cubic CsO4Cl in F-43m, +0.5% uniaxial strain along [110] by r²SCAN => total energy per atom referenced to zero strain -0.026 meV per atom, applied uniaxial stress (σ > 0 for tension) 0.077 GPa
zinc-blende AlP in F-43m by PBE => ρ 2.306 g/cc, average nearest-neighbor distance 2.384 Å, lattice parameter a 5.506 Å, Al-site bond length averaged over the 4 nearest neighbours 2.384 Å [expt.: density = 2.4 g/cm³ (cubic, 300 K), a = 5.451 Å (sphalerite, 298 K)]
InGa2Al3Sb6 in Cm by PBEsol+D3(BJ) => computed band gap E_g 0.57 eV
cubic PbTiO3 in Pm-3m by WC => computed direct band gap 1.580 eV